r²SCAN+rVV10 predicts that a C atom (bonded to 3 H and C) of intact adsorbed HexSH on dried a-SiO2 with strained, exposed Si atoms and 1.4 free OH groups per nm² (coverage 0.69 × 10¹⁴ cm⁻²) (remark: one small patch, and a learned potential made the glass; the surface is metastable, as it has a lower form) has a bond length C-H of 1.09 Å, a bond length C-C of 1.52 Å and a height above the adsorbate-free surface's top heavy atom of -0.5 Å.